DFT results

romarchite (SnO) was studied in DFT-LDA (remark: doubtful: it includes the strain energy of another functional's geometry), where its heat of formation equals -1.50 eV atom⁻¹. In the lab, it shows a formation enthalpy of -286 kJ/mol (tetragonal).
Within r2SCAN+D3(BJ), a neutral Hf-on-Nb antisite (site 1 of 2) in Hf2ZrNb2S10 (P1) (30-atom cell, from the pure elements) is found to have a formation energy E$_f$ of -1.80 eV.
A substitutional arsenic impurity at the tellurium site in ordered GaTe$_{0.5}$Se$_{0.5}$ (#160) (1 in every 7, with -1% equibiaxial strain parallel to (0001) in the ordered crystal's frame) was studied in PET-MAD-S 1.6+D3(BJ) (machine-learned potential), where its energy of substitution equals 0.48 eV.
A neutral missing aluminum atom (site 2 of 2) in SrAl$_4$O$_7$ (#15) (24-atom host supercell) was studied in GGA-PBEsol, where its average outward relaxation of the first-neighbor shell around the defect equals 0.196 Å and its maximum host-atom displacement Δr$_{max}$ equals 0.492 Å.
MgCd2Zn3O6 (Cm) was studied in GGA-PBEsol, where its hole effective mass (harmonic mean over directions) equals 0.348 m0.
Li$_2$IrGa (#216) was studied in r2SCAN+rVV10, where its average DOS within approximately ±0.4 eV of the Fermi level equals 0.273 states/eV per atom.
Within LAK, GeO$_2$ (#141) is found to have a calculated smallest valence-to-conduction band gap at the same k-point of 3.921 eV. In the lab, GeO2 (rutile, P42/mnm) shows a band gap of 4.68 eV.
A 2D slab of CdI2-type NiO$_2$ (1L nanosheet) was studied in r2SCAN meta-GGA (remark: doubtful), where its hole effective mass (harmonic mean over directions) equals 3.413 m0.
A neutral missing nitrogen atom (site 2 of 8) in ordered Ga$_{0.125}$Al$_{0.875}$N (#8) (32-atom host supercell) was studied in HSE06 hybrid DFT (remark: doubtful), where its total spin magnetic moment of the cell equals 0.000 μ_B and its largest atomic spin magnetic moment equals 0.000 μ_B.
Within MACE-MPA-0 (machine-learned potential), GaSc2BN4 (Aem2) is found to have a heat of formation of -1.13 eV atom⁻¹.
Within GGA-PBEsol, the (10-10) surface of wurtzite AlN (P63mc) (8.1 Å film) is found to have an ionisation energy of 5.71 eV. Experimentally, AlN (P63mc) has an ionisation energy of 9.5 eV (air-exposed epitaxial film, unchanged after sputter and anneal, synchrotron ARUPS).
Within r2SCAN meta-GGA, a substitutional silver impurity at the copper site in Pt$_2$CuAl (#123) (with 25% silver) is found to have an average DOS within approximately ±0.4 eV of the Fermi level of 0.212 states/eV per atom.
Within r2SCAN meta-GGA, Ga5AlP3As3 (Pm) is found to have a calculated largest eigenvalue gap in the neighborhood of the Fermi level of 1.477 eV and a calculated energy separation between the highest filled and lowest empty states of 1.477 eV.
Within GGA-PBEsol, La substituting for Sr in a sheet of Sr2CuO2I2 (25% La) is found to have an average DOS within approximately ±0.4 eV of the Fermi level of 0.088 states/eV per atom.
The (11-20) surface of MoP (P63/mmc) (8.0 Å film) was studied in GGA-PBEsol, where its γ$_{surf}$ equals 2.49 J m⁻².
A neutral Ge vacancy (site 3 of 3) in a sheet of GeP (36-atom cell) was studied in GGA-PBE, where its ionisation energy equals 5.21 eV.